DFT results

When a regular Hf-O bond near the interface of HfO2/nitrided SiO2 on Si(001) (1.1 Å into the amorphous SiO2 from interface 2, the first interface of SiO2 with HfO2, total charge 0, reaction: Hf-O + HF → Hf-F + H-O) is calculated with HSE06 (remark: one path at one site in one model; may include a change elsewhere in the stack; not checked against measurements), the energy of the reaction-path starting point relative to the neutral site and HF at infinite separation is -0.17 eV and the energy change from the isolated neutral site and gaseous HF to the final state is 1.60 eV.